orthorhombic La3Rh2Ag2Ge4 (Immm, orthorhombic), Pd_Ag, 1/6 substitution; HSE06; substitution energy E_sub -1.46 eV
monoclinic Zn3Mo2O9 (P2_1/m, monoclinic), Ge_Mo (site 2 of 2), 1/4 substitution; LDA (remark: doubtful: it includes the strain energy of another functional's geometry); substitution energy E_sub 6.00 eV